Computed values

Task: estimate the transition-state theory on HSE06-D3(BJ)//r²SCAN+rVV10 result for the reaction O-H* + WCl5 → O-WCl4* + HCl on methylated amorphous SiO2 (a model of SiOCH), with 2.8 Si-CH3 and 1.4 OH per nm² (1.45 nm² cell, gas at 10 Pa) (remark: r2SCAN+rVV10 missed its lab check on sticking probabilities; one patch of a glass that a learned potential made; the slab may have a lower form).
Answer: log10 of the net rate per site in s⁻¹ at 150 °C, ignoring competing reactions 3.6, log10 of the net rate per site in s⁻¹ at 250 °C, ignoring competing reactions 2.8, log10 of the net rate per site in s⁻¹ at 350 °C, ignoring competing reactions 2.1 and log10 of the net rate per site in s⁻¹ at 450 °C, ignoring competing reactions 1.7

Q: What does ωB97X-D3(BJ) give for the saddle point for the gas-phase SiH(CH3)3 + CH3OH → SiH(CH3)2(OCH3) + CH4 protonolysis reaction (reaction path with spin multiplicity 1)?
A: The incipient H–C bond distance is 1.52 Å and the Mayer bond order of the forming H-C bond is 0.33.

Task: estimate the r²SCAN with HSE06 band edges result for Li on Cd's site in zinc-blende CdS (F-43m) (remark: this method missed its lab check).
Answer: ε(+/-) − E_v 0.31 eV and E_c − ε(+/-) 1.80 eV

Task: estimate the PBEsol on r²SCAN geometries result for W_Ta substitutional defect in amorphous Ta50Si20N30 (site-averaged) (remark: not checked against measurements; a learned potential made the glass; sites were chosen for an easy hop of the host's atom).
Answer: binding energy with an adjacent tantalum vacancy, positive when binding is favorable -0.18 eV

Q: What does HSE06 give for an O vacancy near the interface of orthorhombic Hf0.5Zr0.5O2(100) on amorphous SiO2 (2.1 Å into the amorphous SiO2 from interface 2, at a site bonded to 2 Si) (remark: one site in one model)?
A: The net spin magnetic moment in charge state +1 is 1 μ_B, the shortest Si–Si internuclear distance across the vacancy with defect charge q = +1 is 2.84 Å and the largest local magnetic moment by Hirshfeld analysis, on Si, charge state +1 is 0.33 μ_B.

Q: What does r²SCAN with semicore states give for an O atom (bonded to 2 In, 1 Ga and 1 Zn at 1.95 to 2.34 Å) in amorphous phase of In-Ga-Zn-O with 4:2:3 cation stoichiometry (quenched sample no. 6, free of defects) (remark: such values missed their lab check; a learned potential made the glass)?
A: The ¹⁷O NMR quadrupolar coupling parameter C_Q is 2.23 MHz.

Task: estimate the BEEF-vdW on rev-vdW-DF2 geometries result for an ordered monolayer of the thiol C11H25NS (R-SH → RS* + H*, R = 11-aminoundecyl, H* on a surface anion) on clean monoclinic HfO2(-111) (molecules packed at 2.29 per nm², 1 to a cell) (remark: not checked against measurements).
Answer: energy of reaction per attached molecule starting from the unfunctionalised substrate and the gas (negative if downhill) -1.84 eV

Task: estimate the harmonic transition-state theory on rev-vdW-DF2 result for the reaction Al(C2H5)3Cl* + TaCl4* → Al(C2H5)2Cl* + Ta(C2H5)Cl4* on Al-terminated Al3Ta(110) (remark: this method missed its lab check on barriers; the program warned about an electronic state; the surface itself rearranges).
Answer: log10 of the site-normalized forward rate constant in s⁻¹ at unit coverages, 200 °C -6.3, log10 of the site-normalized forward rate constant in s⁻¹ at unit coverages, 300 °C -3.2 and log10 of the site-normalized forward rate constant in s⁻¹ at unit coverages, 400 °C -1.1

Task: estimate the harmonic transition-state theory on RPBE//rev-vdW-DF2 result for surface decomposition of WO2Cl2* to WOCl2* + O* on the Si termination of tetragonal-phase WSi2(112) (remark: an earlier saddle may be higher; it probably has a faster way to split).
Answer: log10 k_fwd (s⁻¹) at 200 °C 0.4, log10 k_fwd (s⁻¹) at 300 °C 2.6, log10 k_fwd (s⁻¹) at 400 °C 4.1 and base-10 logarithm of the reactive sticking coefficient at 300 °C -3.4

Task: estimate the r²SCAN result for O vacancy in the vicinity of the a-InGaZnO4/a-SiO2 interface (at a depth of 6.4 Å in amorphous InGaZnO4 from interface 1, with 1 Ga, 1 In and 1 Zn nearest neighbors, E_F = E_VBM of a-InGaZnO4, relative to molecular O2) (remark: one site in one model; not checked against measurements).
Answer: ΔH_f (q = +1) 2.57 eV and ΔH_f (q = 0) 3.88 eV

Q: What does ωB97M-V//ωB97X-D3(BJ) give for the gas-phase ion-pair formation e⁻ + Se(NMe2)2 → Se(NMe2)⁺ + NMe2⁻ + e⁻ (remark: not checked against measurements)?
A: The minimum energy thermochemically required for the reaction at 0 K is 9.06 eV.

Task: estimate the HSE06 result for interstitial H in a stack of amorphous HfO2 between Ru(0001) electrodes (7.5 Å from the electrode's outer plane at interface 1, in the amorphous HfO2, 10.5×10¹³ per cm²) (remark: one site in one model; includes a wider rearrangement of the stack; run without spin; only one void was searched; not checked against measurements).
Answer: E_f at the electrode's E_F (H2 molecule reference) -0.98 eV